Computed values

TeI3 (space group Cm)
functional: r²SCAN+D3(BJ)
remark: without LO-TO splitting
top optical phonon: 179 cm⁻¹